Task: estimate the PBEsol result for a (110)-oriented slab of MgIr8 (about 12 Å thick ({100} on the underlying cubic axes), with Co for the outermost Ir).
Answer: mean density of states in a window of roughly ±0.2 eV centred on EF 1.384 states/eV per atom, spin polarization ratio near the Fermi energy -31.51 % and maximum spin magnetic moment on a single atom 1.792 μ_B